Calculated properties

Zn-site W with added H close to the a-HfO2/a-InGaZn4O7 interface, 0.3 Å from interface 1 on the amorphous HfO2 side by HSE06 (remark: one site in one model; shallow levels aren't counted; the passivant doesn't stay bonded at the defect; includes a wider rearrangement of the stack) -> charge state stable throughout the band gap of amorphous InGaZn4O7 5 e